1. hydroxylated m-HfO2(-111) termination (per nm²: 2.3 terminal OH, 2.3 μ-OH, 2.3 H2O), N atom (in C12H33HfN4; bonded to 2 C and Hf, and to Hf of the surface) of reacted Hf(NEtMe)4 (turned into C12H33HfN4 (with H from the slab, on Hf and O)), adsorbed at a surface density of 0.76 × 10¹⁴ per cm²: r2SCAN+rVV10 (remark: other products may be lower) length of the shortest nitrogen–carbon bond 1.48 Å, maximum N–C bond length 1.49 Å, N–Hf bond length 2.30 Å, length of the N-Hf bond to the substrate 2.53 Å, z − z(top heavy atom of the adsorbate-free surface) 0.6 Å
2. α-cristobalite SiO2(101) slab with single (Q3) silanols at a coverage of 4.9 nm⁻², N atom (in C6H17N3Zr; bonded to 2 C and Zr; accepting an H bond from O) of the adsorbed product of the step O-Zr(NMe2)3* + O → O-Zr(NMe2)2(NMeCH2)* + OH (earlier: Zr(NMe2)4 binds at O-H and loses NMe2 as HNMe2), adsorbed at a surface density of 0.61 × 10¹⁴ per cm²: r2SCAN+rVV10 (remark: the product may have lower forms) length of the shortest nitrogen–carbon bond 1.37 Å, maximum N–C bond length 1.46 Å, N–Zr bond length 2.23 Å, hydrogen-bond distance to the H of the donor O–H group 1.74 Å, z − z(top heavy atom of the adsorbate-free surface) 1.6 Å
3. amorphous Al2O3 with 7.2 OH groups/nm², N atom (in C16H41N4Ta; bonded to 2 C and Ta) of reacted Ta(NtBu)(NEt2)3 (turned into C16H41N4Ta (with H2 from the slab, on O)), adsorbed at a surface density of 0.45 × 10¹⁴ per cm²: r2SCAN+rVV10 (remark: one small patch, and a learned potential made the glass; the surface is metastable, as it has a lower form; other products may be lower) length of the shortest nitrogen–carbon bond 1.47 Å, maximum N–C bond length 1.48 Å, N–Ta bond length 1.96 Å, z − z(top heavy atom of the adsorbate-free surface) 2.3 Å
4. hydroxylated hexagonal La2O3(0001), with 10.0 OH per nm², N atom (in C12H29N3Ta; bonded to 2 C and Ta; one of 2 alike) of the adsorbed product of the step O-H* + Ta(NtBu)(NEt2)3 → O-Ta(NtBu)(NEt2)2* + HNEt2, coverage 0.83 per nm²: r2SCAN+rVV10 (remark: one of several forms of this termination; the surface is metastable, as it has a lower form; the product may have lower forms) length of the shortest nitrogen–carbon bond 1.45 Å, maximum N–C bond length 1.46 Å, N–Ta bond length 2.04 Å, z − z(top heavy atom of the adsorbate-free surface) 2.6 Å
5. 0.5 ML O(3-fold hollow)/Mo(110)-(2×1), N atom (in C12H30HfN3; bonded to 2 C and Hf; one of 3 alike) of reacted Hf(NEt2)4 (split into C12H30HfN3 (on O) and C4H10N (on Mo)), adsorbed at a surface density of 0.55 × 10¹⁴ per cm²: r2SCAN+rVV10 (remark: other products may be lower) length of the shortest nitrogen–carbon bond 1.45 Å, maximum N–C bond length 1.46 Å, N–Hf bond length 2.04 Å, z − z(top heavy atom of the adsorbate-free surface) 2.6 Å
6. bare amorphous InGaZnO4, N atom (in C2H6N; bonded to 2 C, and to Ga and In of the surface) of the adsorbed product of the step Hf(NMe2)3* → Hf(NMe2)2* + NMe2* (earlier: Hf(NMe2)4 dissociates at its bond to NMe2), coverage 0.86 per nm²: r2SCAN+rVV10 (remark: one small patch, and a learned potential made the glass; the product may have lower forms) length of the shortest nitrogen–carbon bond 1.47 Å, maximum N–C bond length 1.48 Å, length of the N-Ga bond to the substrate 1.92 Å, length of the N-In bond to the substrate 2.24 Å, z − z(top heavy atom of the adsorbate-free surface) -0.8 Å
7. bare AlN(10-10), N atom (in C6H14N; bonded to 2 C, and to Al of the surface) of the adsorbed product of the step SiH3(NiPr2) → SiH3* + NiPr2*, coverage 1.08 per nm²: r2SCAN+rVV10 (remark: the product may have lower forms) length of the shortest nitrogen–carbon bond 1.49 Å, maximum N–C bond length 1.51 Å, length of the N-Al bond to the substrate 1.91 Å, z − z(top heavy atom of the adsorbate-free surface) 2.1 Å